compound, space group, theory, result
CrRh₂Pt₃ intermetallic, "Fddd, No. 70", r2SCAN meta-GGA, volume 14 Å³ per atom
lanthanum chromium aluminum germanide La₃CrAl₃Ge₂, "P6̄2m, No. 189", r2SCAN meta-GGA, EFG V_zz (La) 7.46 ×10²¹ V/m²; electric field gradient asymmetry η at the lanthanum nucleus 0.20; La quadrupolar coupling constant C_Q (absolute value) 37.1 MHz; highest La NQR frequency 7.93 MHz; EFG V_zz (Cr) -2.13 ×10²¹ V/m²; electric field gradient asymmetry η at the chromium nucleus 0.00
lanthanum iridium sulfide La₄IrS₃, "I4/mmm, No. 139", r²SCAN+rVV10, density of states at the Fermi level 1.04 per eV per atom
cobalt(II) chromate, "I4₁md, No. 109", HSE06 hybrid DFT, max abs(m) in Cr atomic spheres 1.76 Bohr magnetons; max abs(m) in Co atomic spheres 0.56 Bohr magnetons; max abs(m) in O atomic spheres 0.14 Bohr magnetons
CrNi₃Pd intermetallic, "P1̄, No. 2", r2SCAN meta-GGA, Ni–Ni nearest-neighbor distance 2.47 angstrom; shortest Cr–Ni bond length 2.49 angstrom; shortest Ni–Pd bond length 2.56 angstrom
Bi6MnTe10, R-3m, r²SCAN+rVV10, Bader partial charge averaged over Bi sites 0.77 e; Bader partial charge averaged over Mn sites 1.01 e; Bader partial charge averaged over Te sites -0.56 e
RaCo₂(PO₄)₂·H₂O, "C2, No. 5", r²SCAN+U shifted to the HSE06 gap, direct-transition absorption onset at α = 1 × 10⁴ cm⁻¹ 5.00 eV; calculated onset–gap separation (E_onset − E_gap) 0.02 eV; direct-transition absorption onset at α = 10 × 10⁴ cm⁻¹ 5.78 eV; absorption coefficient at 589 nm from direct transitions 0.00 per μm; ideal solar cell efficiency for a 0.5 μm thick absorber with direct absorption only 0.0 %
CrNb3(PO4)6, R3, r²SCAN+U, EFG V_zz (Cr) 0.012 ×10²¹ V/m²; electric field gradient asymmetry η at the chromium nucleus 0.00; Cr quadrupolar coupling constant C_Q (absolute value) 0.044 MHz; highest Cr NQR frequency 0.022 MHz
TlLu2F7, Cmmm, r²SCAN shifted to the HSE06 gap, direct-transition absorption onset at α = 1 × 10⁴ cm⁻¹ 6.83 eV; calculated onset–gap separation (E_onset − E_gap) 0.31 eV; direct-transition absorption onset at α = 10 × 10⁴ cm⁻¹ 7.12 eV; absorption coefficient at 589 nm from direct transitions 0.00 per μm; ideal solar cell efficiency for a 0.5 μm thick absorber with direct absorption only 0.0 %
La₃CSe₂, "C2/c, No. 15", r²SCAN+rVV10, ω_p 3.13 eV; Fermi velocity v_F (rms) 5.33 ×10⁵ m/s; ρ_0λ product 27.3 ×10⁻¹⁶ Ω m²; plasma frequency along the direction where it is lowest 2.90 eV; Drude plasma energy (maximum over directions) 3.24 eV; figure of merit ρλ along the optimal transport axis 25.2 ×10⁻¹⁶ Ω m²
W₂Co intermetallic, "I4/mcm, No. 140", r2SCAN meta-GGA, formation energy per atom 0.1 eV per atom
Ca₃Sn₂ intermetallic, "P4₃2₁2, No. 96", r²SCAN shifted to the HSE06 gap, "refractive index perpendicular to the c axis at 589 nm 3.77; n (E ∥ c, λ = 589 nm) 3.16"